Calculated properties

vanadium nickel silicide VNiSi (P6̄2m), double counting: fixed, bands: pbesol, kelvin: 600; PBEsol+DMFT at 600 K with a fixed double counting, paramagnetic; DMFT bandgap Eg in the PM phase 0.0 eV; DMFT mass enhancement 1/Z 1.86; γ_DMFT per f.u. 16.8 mJ/(mol K²); maximum persistent local moment μ_loc (one Cartesian component, paramagnetic DMFT) 0.82 Bohr magnetons; largest instantaneous local magnetic moment along one axis from DMFT 2.05 Bohr magnetons
Mn₄B₃N (P6̄m2), double counting: fixed, bands: pbesol, kelvin: 600; PBEsol+DMFT at 600 K with a fixed double counting, paramagnetic; DMFT bandgap Eg in the PM phase 0.0 eV; DMFT mass enhancement 1/Z 1.38; γ_DMFT per f.u. 16.4 mJ/(mol K²); long-time local moment from DMFT 0.26 Bohr magnetons; largest instantaneous local magnetic moment along one axis from DMFT 1.91 Bohr magnetons
TiMo₂Mn₂Ru₄Zn₂Sb (I4/mmm), double counting: fixed, bands: pbesol, kelvin: 600; PBEsol+DMFT at 600 K with a fixed double counting, paramagnetic; DMFT bandgap Eg in the PM phase 0.0 eV; DMFT mass enhancement 1/Z 1.63; γ_DMFT per f.u. 18.6 mJ/(mol K²); maximum persistent local moment μ_loc (one Cartesian component, paramagnetic DMFT) 0.71 Bohr magnetons; largest instantaneous local magnetic moment along one axis from DMFT 2.21 Bohr magnetons
niobium chromium gallium nitride Nb₆CrGa₃N₂ (R32), double counting: fixed, bands: r2scan, kelvin: 600; r2SCAN+DMFT at 600 K with a fixed double counting, paramagnetic; DMFT bandgap Eg in the PM phase 0.0 eV; long-time local moment from DMFT 1.62 Bohr magnetons; DMFT local moment μ_loc (instantaneous) 2.58 Bohr magnetons